First-principles data

bixbyite yttrium oxide, O–O defect pair (O_i–O_i), charge -1, spin 1/2, about C1 symmetry, nucleus: Y with 7 O at 2.23 to 2.37 Å, 2.26 Å from the atom with the most spin by PBEsol on HSE06 geometries (remark: this charge is never the stable one; the isotropic part lacks core polarization) => A_iso(⁸⁹Y) 5.17 MHz, anisotropic ⁸⁹Y hyperfine parameter b (A∥ = a + 2b) -0.58 MHz
baddeleyite (zirconia), Y–vacancy defect pair (YZr–VO), charge 0, spin 1/2, on the O site with 3 Zr at a mean 2.09 Å, about C1 symmetry, nucleus: Y with 6 O at 2.16 to 2.29 Å, part of the defect, 4.08 Å from the atom with the most spin by PBEsol on HSE06 geometries (remark: hardly checked against measurements for such a metal; the isotropic part lacks core polarization) => A_iso(⁸⁹Y) -40.5 MHz, anisotropic ⁸⁹Y hyperfine parameter b (A∥ = a + 2b) -3.89 MHz